tetragonal (P42/nmc) Hf0.5Zr0.5O2 with Ge on 6.25% of the cation sites, clamped to the polar phase's (001) plane at +1% biaxial strain, in its own lowest orientation, one quasi-random Hf15Zr15Ge2O64 cell; HSE06 on r²SCAN+rVV10 geometries (remark: not checked against measurements; the tetragonal cell is distorted, and is tetragonal only on average); theoretical band gap (counting any defect levels): 5.96 eV